formula & case & functional & remark & result \\
\hline
Ru(0001) (clean surface) & bis(ethylcyclopentadienyl)ruthenium adsorbed on a full inhibitor layer of hexafluoroacetylacetone (enol) (bound by Hhfac → C5HO2F6* + ½ H2; 2.5 per nm²), in-plane cell area 1.57 nm² & transition-state theory on rev-vdW-DF2//r2SCAN+rVV10 & not checked against measurements; with estimated vibrations & log10 of the rate constant of molecular desorption in s⁻¹ (150 °C) 12.2 \\
HfO₂ in the tetragonal P42/nmc phase with 6.25% cerium substitution on the cation sublattice & epitaxially strained to the (001) plane of the polar phase at 0% biaxial strain, in its own lowest-energy orientation, single Hf₃₀Ce₂O₆₄ SQS & DFT (PBEsol) & the same calculation in r2SCAN+rVV10 missed its lab check; functionals disagree widely & mean static permittivity (at fixed strain) 94.6; static permittivity normal to the film (at fixed strain, with its fourfold axis in the film's plane) 133.0; lowest principal static permittivity (at fixed strain) 19.3; middle principal static permittivity (at fixed strain) 126.0; highest principal static permittivity (at fixed strain) 138.4 \\
gaseous MoCpH(CO)3⁺ & doublet, cation of: tricarbonyl(cyclopentadienyl)hydridomolybdenum & ωB97X-D3(BJ) & - & Hirshfeld charge on the Mo atom 0.43 e; Hirshfeld charge on the cyclopentadienyl ligand 0.31 e; Hirshfeld charge on the lone H on the central Mo -0.06 e; least positive Hirshfeld charge on one carbonyl ligand 0.09 e; most positive Hirshfeld charge on one carbonyl ligand 0.11 e; Hirshfeld spin population on the Mo atom 0.70 \\
layered hexagonal (held flat) GaN with Gd on 4.17% of the cation sites & stress-free, one quasi-random Ga46Gd2N48 cell & DFT (PBEsol) & not checked against measurements & energy relative to the wurtzite phase 434.6 meV per formula unit \\
reaction W(N(CH3)2)* → W(CH3NCH2)* + H* on W(110) & - & rev-vdW-DF2 & this method missed its lab check & activation barrier from the adsorbed reactant 0.72 eV \\
reaction Al(hfac)(CH3)2* → Al(CH3)2* + hfac* on Al-terminated θ-CuAl2(001) & hfac: hexafluoroacetylacetonate & RPBE//rev-vdW-DF2 & - & activation barrier from the adsorbed reactant 0.80 eV; energy of the transition state relative to the gas-phase reactant 0.20 eV \\
5-layer stack of BN in Ab Bc Cb Bc Ab stacking & stacking listed bottom to top, anions in uppercase & HSE06 on r2SCAN+rVV10 geometries & not checked against measurements & valence band maximum relative to the vacuum above (at K) -6.623 eV; share of the valence band maximum on layer 1 from the bottom 50 %; share of the valence band maximum on layer 2 from the bottom 0.00 %; share of the valence band maximum on layer 3 from the bottom 0.00 %; share of the valence band maximum on layer 4 from the bottom 0.00 %; share of the valence band maximum on layer 5 from the bottom 50 % \\
net deposition reaction TiF₄ (g) + 8 SiH₃Cl (g) -> TiSi₂ (s) + 4 SiCl₂ (g) + 2 SiF₂ (g) + 12 H₂ (g) & - & CCSD(T) with measured sublimation enthalpies and rev-vdW-DF2's formation energy of the solid & - & reaction enthalpy at 298 K 6.52 eV \\